DFT results

Q: What does harmonic transition-state theory on rev-vdW-DF2 give for the reaction Zn(N(CH3)2)* → Zn* + N(CH3)2* on W(110) (remark: this method missed its lab check on barriers)?
A: The log10 of the forward rate coefficient in s⁻¹ at 200 °C is 12.6, the log10 of the forward rate coefficient in s⁻¹ at 300 °C is 12.7, the log10 of the forward rate coefficient in s⁻¹ at 400 °C is 12.8 and the log10 kb (s⁻¹ per site, unit coverages) at 300 °C is 8.1.

Q: What does harmonic transition-state theory on r2SCAN+rVV10//rev-vdW-DF2 give for the Langmuir–Hinshelwood step Ti(CH3CH(CH2)CH3)I3(ad) + H(ad) → TiI3(ad) + CH3CH(CH3)CH3(ad) on Al3Ti(110) with Al termination (remark: the same calculation in rev-vdW-DF2 missed its lab check on barriers; may include the slab's own magnetism; the path may rise further; only an estimate, as no saddle converged)?
A: The base-10 logarithm of the per-site forward rate constant in s⁻¹ at 200 °C and unit coverages is 4.4, the base-10 logarithm of the per-site forward rate constant in s⁻¹ at 300 °C and unit coverages is 6.0 and the base-10 logarithm of the per-site forward rate constant in s⁻¹ at 400 °C and unit coverages is 7.1.

Task: estimate the harmonic transition-state theory on rev-vdW-DF2 result for the reaction CH2CO* → CH2* + CO* on Ir(211) (remark: this method missed its lab check on barriers; the saddle is mainly another motion than the bond's breaking).
Answer: log10 of the forward rate coefficient in s⁻¹ at 200 °C 12.3, log10 of the forward rate coefficient in s⁻¹ at 300 °C 12.3, log10 of the forward rate coefficient in s⁻¹ at 400 °C 12.3, log10 kb (s⁻¹ per site, unit coverages) at 300 °C 0.5 and log10 of the reactive sticking probability at 300 °C 0.0

Task: estimate the harmonic transition-state theory on RPBE//rev-vdW-DF2 result for the reaction Ru(tmm)(CO)3* → Ru(CH2C(CH)CH2)(CO)3* + H* on Ru/Si-terminated CsCl-type RuSi(110) (tmm: trimethylenemethane) (remark: the barrier may be too low, as DFT didn't follow the whole path; the reactant is unbound in this method, so this means little).
Answer: log10 of the forward rate coefficient in s⁻¹ at 200 °C 1.0, log10 of the forward rate coefficient in s⁻¹ at 300 °C 3.0 and log10 of the forward rate coefficient in s⁻¹ at 400 °C 4.4

Task: estimate the harmonic transition-state theory on optB88-vdW//rev-vdW-DF2 result for splitting of Mo(CO)2(NO)* into co-products Mo(CO)2* and NO* on the (110) face of molybdenum (remark: the same calculation in rev-vdW-DF2 missed its lab check on barriers; the barrier may be far too high, as the path may not begin at the reactant's lowest pose; no saddle, as the path falls straight to the products).
Answer: log10 of the forward rate coefficient in s⁻¹ at 200 °C 7.4, log10 of the forward rate coefficient in s⁻¹ at 300 °C 8.2, log10 of the forward rate coefficient in s⁻¹ at 400 °C 8.8 and log10 kb (s⁻¹ per site, unit coverages) at 300 °C 8.7

Q: What does harmonic transition-state theory on rev-vdW-DF2 give for bond cleavage in CH2C(CH)NH2* yielding CH2C(C)NH2* and H* on the Mo/N-terminated (001) facet of β-phase Mo2N (remark: this method missed its lab check on barriers; the program warned about an electronic state)?
A: The log10 of the forward rate coefficient in s⁻¹ at 200 °C is 10.5, the log10 of the forward rate coefficient in s⁻¹ at 300 °C is 11.0, the log10 of the forward rate coefficient in s⁻¹ at 400 °C is 11.3 and the log10 kb (s⁻¹ per site, unit coverages) at 300 °C is 9.1.

Q: What does harmonic transition-state theory on rev-vdW-DF2 give for TaHBr4_ads → TaBr4_ads + H_ads on aluminum-terminated Al3Ta(110) (remark: this method missed its lab check on barriers)?
A: The log10 of the forward rate coefficient in s⁻¹ at 200 °C is 7.7, the log10 of the forward rate coefficient in s⁻¹ at 300 °C is 8.6, the log10 of the forward rate coefficient in s⁻¹ at 400 °C is 9.2 and the log10 kb (s⁻¹ per site, unit coverages) at 300 °C is 8.4.

Task: estimate the harmonic transition-state theory on r2SCAN+rVV10//rev-vdW-DF2 result for the reaction cyclo[CCCH2CHCHCHCHCH]* → CH2CHCHCHCHCHCC* on Cu(111) (remark: the same calculation in rev-vdW-DF2 missed its lab check on barriers).
Answer: log10 of the forward rate coefficient in s⁻¹ at 200 °C 3.8, log10 of the forward rate coefficient in s⁻¹ at 300 °C 5.6, log10 of the forward rate coefficient in s⁻¹ at 400 °C 6.9 and log10(k_rev/s⁻¹) at 300 °C 5.4

Task: estimate the harmonic transition-state theory on optB88-vdW//rev-vdW-DF2 result for the reaction TiCpCl2* → TiCpCl* + Cl* on Si-terminated C49-TiSi2(021) (axes a < c < b) (remark: the same calculation in rev-vdW-DF2 missed its lab check on barriers; the surface itself rearranges; a much lower path may exist).
Answer: log10 of the forward rate coefficient in s⁻¹ at 200 °C 1.4, log10 of the forward rate coefficient in s⁻¹ at 300 °C 3.5, log10 of the forward rate coefficient in s⁻¹ at 400 °C 5.0 and log10 kb (s⁻¹ per site, unit coverages) at 300 °C 3.4

Task: estimate the harmonic transition-state theory on rev-vdW-DF2 result for BHCl2* → BCl2* + H* on Co(0001) (remark: this method missed its lab check on barriers).
Answer: log10 of the forward rate coefficient in s⁻¹ at 200 °C 11.5, log10 of the forward rate coefficient in s⁻¹ at 300 °C 12.0, log10 of the forward rate coefficient in s⁻¹ at 400 °C 12.3, log10 kb (s⁻¹ per site, unit coverages) at 300 °C 12.3 and log10 of the reactive sticking probability at 300 °C 0.0

Q: What does harmonic transition-state theory on optB88-vdW//rev-vdW-DF2 give for the transfer of the cyclopentadienyl ring from adsorbed CpAl(CH3CH(CH2)CH3)2 to the Al/Ir-terminated IrAl(110) surface to leave adsorbed Al(CH3CH(CH2)CH3)2 (remark: the same calculation in rev-vdW-DF2 missed its lab check on barriers)?
A: The log10 of the forward rate coefficient in s⁻¹ at 200 °C is 12.3, the log10 of the forward rate coefficient in s⁻¹ at 300 °C is 12.5, the log10 of the forward rate coefficient in s⁻¹ at 400 °C is 12.7, the log10 kb (s⁻¹ per site, unit coverages) at 300 °C is 9.0 and the log10 of the reactive sticking probability at 300 °C is 0.0.

Q: What does harmonic transition-state theory on RPBE//rev-vdW-DF2 give for the reaction SiCl2I* → SiCl2* + I* on Si-terminated ZrSi2(021) (axes c < a < b)?
A: The log10 of the forward rate coefficient in s⁻¹ at 200 °C is 10.4, the log10 of the forward rate coefficient in s⁻¹ at 300 °C is 10.7, the log10 of the forward rate coefficient in s⁻¹ at 400 °C is 11.0 and the log10 kb (s⁻¹ per site, unit coverages) at 300 °C is 2.6.

Q: What does harmonic transition-state theory on r2SCAN+rVV10//rev-vdW-DF2 give for decomposition of surface-bound Ti(NH2) to Ti* and NH2* on N/Ti-terminated TiN (100) (remark: the same calculation in rev-vdW-DF2 missed its lab check on barriers)?
A: The log10 of the forward rate coefficient in s⁻¹ at 200 °C is -7.0, the log10 of the forward rate coefficient in s⁻¹ at 300 °C is -3.6, the log10 of the forward rate coefficient in s⁻¹ at 400 °C is -1.2 and the log10 kb (s⁻¹ per site, unit coverages) at 300 °C is 10.5.

Task: estimate the harmonic transition-state theory on rev-vdW-DF2 result for the reaction Ta((CH3)3CN)(N(CH3)2)(NH3)* → Ta((CH3)3CN)(N(CH3)2)* + NH3* on N-terminated ε-TaN(10-11) (remark: this method missed its lab check on barriers).
Answer: log10 of the forward rate coefficient in s⁻¹ at 200 °C 5.7, log10 of the forward rate coefficient in s⁻¹ at 300 °C 7.2, log10 of the forward rate coefficient in s⁻¹ at 400 °C 8.3 and log10 kb (s⁻¹ per site, unit coverages) at 300 °C 2.9

Q: What does harmonic transition-state theory on r2SCAN+rVV10//rev-vdW-DF2 give for the reaction CH3Cl* → CH3* + Cl* on Ni/Si-terminated NiSi(010) (axes b < a < c) (remark: the same calculation in rev-vdW-DF2 missed its lab check on barriers)?
A: The log10 of the forward rate coefficient in s⁻¹ at 200 °C is 8.2, the log10 of the forward rate coefficient in s⁻¹ at 300 °C is 9.2, the log10 of the forward rate coefficient in s⁻¹ at 400 °C is 9.9, the log10 kb (s⁻¹ per site, unit coverages) at 300 °C is -10.9 and the log10 of the reactive sticking probability at 300 °C is -2.1.

Task: estimate the harmonic transition-state theory on optB88-vdW//rev-vdW-DF2 result for the reaction Ni(Cp)* → Ni(cyclo[CCHCHCHCH])* + H* on Si-terminated NiSi2(111) (remark: the same calculation in rev-vdW-DF2 missed its lab check on barriers).
Answer: log10 of the forward rate coefficient in s⁻¹ at 200 °C -4.4, log10 of the forward rate coefficient in s⁻¹ at 300 °C -1.3, log10 of the forward rate coefficient in s⁻¹ at 400 °C 0.9 and log10 kb (s⁻¹ per site, unit coverages) at 300 °C -1.0

Q: What does harmonic transition-state theory on rev-vdW-DF2 give for the reaction Ni(iPr-amd)2* → Ni(CH3CH(CH3)NC(CH3)NC(CH3)CH3)(iPr-amd)* + H* on Ni-terminated δ-Ni2Si(100) (axes b < a < c) (iPr-amd: N,N'-diisopropylacetamidinate) (remark: this method missed its lab check on barriers; the barrier may be too low, as DFT didn't follow the whole path)?
A: The log10 of the forward rate coefficient in s⁻¹ at 200 °C is 4.4, the log10 of the forward rate coefficient in s⁻¹ at 300 °C is 5.8, the log10 of the forward rate coefficient in s⁻¹ at 400 °C is 6.9, the log10 kb (s⁻¹ per site, unit coverages) at 300 °C is -1.7 and the log10 of the reactive sticking probability at 300 °C is 0.0.

Task: estimate the harmonic transition-state theory on rev-vdW-DF2 result for F* + H2* → H* + HF* on Rh(111) (remark: this method missed its lab check on barriers).
Answer: base-10 logarithm of the per-site forward rate constant in s⁻¹ at 200 °C and unit coverages 10.2, base-10 logarithm of the per-site forward rate constant in s⁻¹ at 300 °C and unit coverages 10.5, base-10 logarithm of the per-site forward rate constant in s⁻¹ at 400 °C and unit coverages 10.7 and log10 kb (s⁻¹ per site, unit coverages) at 300 °C 6.9

Q: What does harmonic transition-state theory on r2SCAN+rVV10//rev-vdW-DF2 give for the reaction Ru(C2H5)Cp(CO)2* → Ru(C2H5)Cp(CO)* + CO* on Ru(0001) precovered with 1.3 (Cp) per nm² (A = 1.59 nm²) (remark: the same calculation in rev-vdW-DF2 missed its lab check on clean surfaces' barriers; may be too fast, as any rise to the separated fragments isn't counted)?
A: The log10 of the forward rate coefficient in s⁻¹ at 200 °C is 12.1, the log10 of the forward rate coefficient in s⁻¹ at 300 °C is 12.2, the log10 of the forward rate coefficient in s⁻¹ at 400 °C is 12.3 and the log10 of the reactive uptake coefficient at 300 °C, excluding site blocking by the layer is 0.0.

Task: estimate the harmonic transition-state theory on rev-vdW-DF2 result for the reaction Ti(N(CH3)2)4* + H* → Ti(N(CH3)2)3* + HN(CH3)2* on Si-terminated TiSi(210) (axes b < c < a) (remark: this method missed its lab check on barriers).
Answer: base-10 logarithm of the per-site forward rate constant in s⁻¹ at 200 °C and unit coverages 6.4, base-10 logarithm of the per-site forward rate constant in s⁻¹ at 300 °C and unit coverages 7.6, base-10 logarithm of the per-site forward rate constant in s⁻¹ at 400 °C and unit coverages 8.5 and log10 kb (s⁻¹ per site, unit coverages) at 300 °C -2.0

Task: estimate the harmonic transition-state theory on RPBE//rev-vdW-DF2 result for CHNH2* → CHNH* + H* on Ni(111).
Answer: log10 of the forward rate coefficient in s⁻¹ at 200 °C 5.1, log10 of the forward rate coefficient in s⁻¹ at 300 °C 6.6, log10 of the forward rate coefficient in s⁻¹ at 400 °C 7.7 and log10 kb (s⁻¹ per site, unit coverages) at 300 °C 3.4

Task: estimate the harmonic transition-state theory on RPBE//rev-vdW-DF2 result for the decomposition of surface-bound C2H6 to 2 surface-bound CH3 fragments on aluminum/rhodium-terminated RhAl(110) (remark: the reactant is unbound in this method, so this means little).
Answer: log10 of the forward rate coefficient in s⁻¹ at 200 °C -16.9, log10 of the forward rate coefficient in s⁻¹ at 300 °C -11.9 and log10 of the forward rate coefficient in s⁻¹ at 400 °C -8.5

Q: What does harmonic transition-state theory on rev-vdW-DF2 give for the reaction CH3CHNCH3* → CH3CNCH3* + H* on Al/Ni-terminated NiAl(110) (remark: this method missed its lab check on barriers)?
A: The log10 of the forward rate coefficient in s⁻¹ at 200 °C is 7.3, the log10 of the forward rate coefficient in s⁻¹ at 300 °C is 7.9, the log10 of the forward rate coefficient in s⁻¹ at 400 °C is 8.4, the log10 kb (s⁻¹ per site, unit coverages) at 300 °C is 7.2 and the log10 of the reactive sticking probability at 300 °C is -0.5.

Task: estimate the harmonic transition-state theory on RPBE//rev-vdW-DF2 result for scission of SiH2F* into SiH2* and F* on the (011) face of IrSi terminated by Si (axes b < a < c) (remark: the saddle has no imaginary mode on a rigid slab).
Answer: log10 of the forward rate coefficient in s⁻¹ at 200 °C 8.0, log10 of the forward rate coefficient in s⁻¹ at 300 °C 8.8, log10 of the forward rate coefficient in s⁻¹ at 400 °C 9.4 and log10 kb (s⁻¹ per site, unit coverages) at 300 °C 6.3

Task: estimate the harmonic transition-state theory on rev-vdW-DF2 result for the reaction H2* → 2 H* on Si-terminated tetragonal MoSi2(112) precovered with 14.5 O per nm² (A = 1.24 nm²) (remark: this method missed its lab check on clean surfaces' barriers; the surface itself rearranges; the layer has a lower arrangement that the search missed; may include a further rebuilding of the surface).
Answer: log10 of the forward rate coefficient in s⁻¹ at 200 °C 0.0, log10 of the forward rate coefficient in s⁻¹ at 300 °C 1.9, log10 of the forward rate coefficient in s⁻¹ at 400 °C 3.2 and log10 kb (s⁻¹ per site, unit coverages) at 300 °C -4.5

Q: What does harmonic transition-state theory on rev-vdW-DF2 give for the elementary step CCHCC* → CHC* + C2* on Si-terminated PtSi(011) (b < a < c setting) (remark: this method missed its lab check on barriers)?
A: The log10 of the forward rate coefficient in s⁻¹ at 200 °C is -8.1, the log10 of the forward rate coefficient in s⁻¹ at 300 °C is -4.3, the log10 of the forward rate coefficient in s⁻¹ at 400 °C is -1.6 and the log10 kb (s⁻¹ per site, unit coverages) at 300 °C is 6.2.

Q: What does harmonic transition-state theory on RPBE//rev-vdW-DF2 give for dissociation of adsorbed SiHCl3 into SiCl3* and H* on Si-terminated t-WSi2(112) (tetragonal) (remark: the reactant is unbound in this method, so this means little)?
A: The log10 of the forward rate coefficient in s⁻¹ at 200 °C is 5.7, the log10 of the forward rate coefficient in s⁻¹ at 300 °C is 6.8 and the log10 of the forward rate coefficient in s⁻¹ at 400 °C is 7.6.

Q: What does harmonic transition-state theory on rev-vdW-DF2 give for CH2NH2_ads → CHNH2_ads + H_ads on aluminum-terminated RuAl(100) (remark: this method missed its lab check on barriers)?
A: The log10 of the forward rate coefficient in s⁻¹ at 200 °C is -2.6, the log10 of the forward rate coefficient in s⁻¹ at 300 °C is 0.3, the log10 of the forward rate coefficient in s⁻¹ at 400 °C is 2.3 and the log10 kb (s⁻¹ per site, unit coverages) at 300 °C is 9.0.

Task: estimate the harmonic transition-state theory on r2SCAN+rVV10//rev-vdW-DF2 result for the surface reaction Al(CH3CH(CH2)CH3)2F(ads) → Al(CH3CH(CH2)CH3)2(ads) + F(ads) on aluminum-terminated γ-TiAl(110) (remark: the same calculation in rev-vdW-DF2 missed its lab check on barriers; the slab's lower magnetic state isn't used).
Answer: log10 of the forward rate coefficient in s⁻¹ at 200 °C 5.7, log10 of the forward rate coefficient in s⁻¹ at 300 °C 7.0, log10 of the forward rate coefficient in s⁻¹ at 400 °C 7.9, log10 kb (s⁻¹ per site, unit coverages) at 300 °C 10.9 and log10 of the reactive sticking probability at 300 °C 0.0

Q: What does harmonic transition-state theory on RPBE//rev-vdW-DF2 give for the reaction Cu(hfac)2* → Cu(CF3C(O)CC(CF3)O)(hfac)* + H* on Al-terminated θ-CuAl2(001) precovered with 3.8 CH3 per nm² (1.83 nm² cell, hfac: hexafluoroacetylacetonate) (remark: the surface itself rearranges; it may split as it lands; the search may have missed a lower arrangement of the layer; may be too fast, as any rise to the separated fragments isn't counted)?
A: The log10 of the forward rate coefficient in s⁻¹ at 200 °C is -15.4, the log10 of the forward rate coefficient in s⁻¹ at 300 °C is -10.4 and the log10 of the forward rate coefficient in s⁻¹ at 400 °C is -6.8.

Q: What does harmonic transition-state theory on RPBE//rev-vdW-DF2 give for the Al(C2H5)3I + ScI2 → Al(C2H5)2I + Sc(C2H5)I2 reaction with all species adsorbed on Al/Sc-terminated Al3Sc(111) (remark: the saddle is only one stage's, and another may be higher; DFT didn't follow the whole path)?
A: The base-10 logarithm of the per-site forward rate constant in s⁻¹ at 200 °C and unit coverages is 8.1, the base-10 logarithm of the per-site forward rate constant in s⁻¹ at 300 °C and unit coverages is 8.9 and the base-10 logarithm of the per-site forward rate constant in s⁻¹ at 400 °C and unit coverages is 9.4.

Q: What does harmonic transition-state theory on rev-vdW-DF2 give for the reaction SiIN(C(CH3)(NCH(CH3)2))(CH(CH3)2)* → SiN(C(CH3)(NCH(CH3)2))(CH(CH3)2)* + I* on Si-terminated CoSi2(111) (remark: this method missed its lab check on barriers)?
A: The log10 of the forward rate coefficient in s⁻¹ at 200 °C is 5.2, the log10 of the forward rate coefficient in s⁻¹ at 300 °C is 6.6, the log10 of the forward rate coefficient in s⁻¹ at 400 °C is 7.6 and the log10 kb (s⁻¹ per site, unit coverages) at 300 °C is 1.0.